Calculated properties

## Mg2Zn2TeSe3 [R3m]
PW91 results
remark: doubtful: it includes the strain energy of another functional's geometry
alloy formation enthalpy from the R3m parent compounds MgZnSe2 and MgZnTe2: 42.83 meV/atom